First-principles data

We ran r2SCAN meta-GGA on a (100) slab of Ag2CdSiO4 in I-4 and found that its surface energy is 0.62 J/m².
When a (311) slab of quaternary Heusler TiFeCoAl (spin-unpolarized) is calculated with r2SCAN meta-GGA (remark: may be polar), the surface energy is 3.39 J/m².
We ran r2SCAN+rVV10 on a (013) slab of caesium tungstate in Pnma and found that its surface energy is 0.33 J/m².
We ran r2SCAN+U on a (001) slab of perovskite scandium chromite and found that its surface energy is 1.94 J/m².
We ran r2SCAN meta-GGA on the (310) surface of ScTi2O5 in C2/c and found that its surface energy is 1.23 J/m².
We ran r2SCAN meta-GGA on a (332) slab of Nb4ZnSi in P4/mcc and found that its surface energy is 2.45 J/m².
When a (0001) slab of ScInO3 in R-3 is calculated with r2SCAN meta-GGA, the surface energy is 1.37 J/m².
When the (132) surface of MgCd4O5 in I-4 is calculated with r2SCAN meta-GGA, the surface energy is 1.03 J/m².
When a (01-18) slab of palmierite-type strontium orthovanadate is calculated with r2SCAN meta-GGA, the surface energy is 0.81 J/m².
We ran r2SCAN meta-GGA on the (112) surface of SrMg2UN4 in I-42m (remark: perhaps lowered by a distortion) and found that its surface energy is 1.02 J/m².
We ran r2SCAN meta-GGA on a (100) slab of Ta3Be2 in P4/mbm and found that its surface energy is 3.07 J/m².
We ran r2SCAN meta-GGA on a (11-20) slab of HfZr in P-6m2 and found that its surface energy is 1.99 J/m².
We ran r2SCAN meta-GGA on a (001) slab of HoSc4Mg5 in P4/mmm and found that its surface energy is 1.06 J/m².
When the (100) surface of K2AlF5 in P4/mmm is calculated with r2SCAN meta-GGA, the surface energy is 0.30 J/m².
When a (20-21) slab of La4MnOS6 in P6_3mc is calculated with r2SCAN meta-GGA, the surface energy is 0.74 J/m².
When a (111) slab of CdVO3 in Pnma is calculated with r2SCAN+rVV10, the surface energy is 0.98 J/m².
When a (312) slab of Zr4NiCu in I422 (spin-unpolarized) is calculated with r2SCAN meta-GGA, the surface energy is 1.84 J/m².
We ran r2SCAN meta-GGA on the (201) surface of CaMgGeO4 in Pnma and found that its surface energy is 1.23 J/m².
We ran r2SCAN meta-GGA on a (210) slab of Zn2Ge3O8 in P4_332 and found that its surface energy is 1.17 J/m².
We ran r2SCAN meta-GGA on a (110) slab of BaIr2In5 in Immm and found that its surface energy is 0.85 J/m².
When a (031) slab of LiSrTa2O6F in Imma is calculated with r2SCAN meta-GGA, the surface energy is 1.23 J/m².
We ran r2SCAN meta-GGA on a (311) slab of cubic Laves phase YRh2 and found that its surface energy is 1.91 J/m².
When a (02-21) slab of Ga3O3N in R-3m is calculated with r2SCAN meta-GGA (remark: may be polar), the surface energy is 1.91 J/m².
When a (151) slab of TiW5 in Cmmm is calculated with r2SCAN meta-GGA, the surface energy is 3.52 J/m².
When a (121) slab of NbReSi in Ima2 is calculated with r2SCAN meta-GGA, the surface energy is 2.60 J/m².
We ran r2SCAN meta-GGA on the (110) surface of Zr3Bi in I-4 and found that its surface energy is 1.22 J/m².
When a (301) slab of RbSr2BiO5 in P2_1/c is calculated with r2SCAN+rVV10, the surface energy is 0.66 J/m².
We ran r2SCAN meta-GGA on the (101) surface of Sr4Cd3Tl in I4/mmm and found that its surface energy is 0.62 J/m².
When a (20-21) slab of K2Ca2Ge2O7 in P-31m is calculated with r2SCAN meta-GGA, the surface energy is 0.89 J/m².
We ran r2SCAN meta-GGA on the (102) surface of ZrMo7 in P4/mmm and found that its surface energy is 2.95 J/m².
We ran r2SCAN+rVV10 on a (001) slab of Mg2Sn2AsP3 in C2 and found that its surface energy is 0.93 J/m².
When a (331) slab of full-Heusler Sr2AuBi is calculated with r2SCAN+rVV10, the surface energy is 0.67 J/m².